Computed values

Compound & System & Functional & Remark & Quadrupole coupling C_Q of ¹⁷O [MHz] & Field-gradient asymmetry η \\
\hline
low-density non-crystalline InGaZnO$_4$ (mass density 5.53 g/cm³) & O atom (bonded to 1 In, 1 Ga and 1 Zn; to 2 In and 1 Ga without the defect; 2.86 Å from the defect) at an O vacancy holding one H (charge -1; as H on metal; the missing O was bonded to 1 In, 1 Ga and 1 Zn; nearest metals Ga at 1.8 Å, Zn at 1.9 Å, In at 2.6 Å, Ga at 2.8 Å and Ga at 3.4 Å) & r2SCAN & such values missed their lab check; a learned potential made the glass; metals trap two of the electrons, and in HSE06 such forms are almost never as stable as charge +1 & 3.68 & 0.17 \\